With rev-vdW-DF2, we obtain for BiMgI2 (R-3m) a crystal density of 5.59 g/cm^3 and a decomposition energy ΔEd (compound minus competing phases) of 39 meV per atom.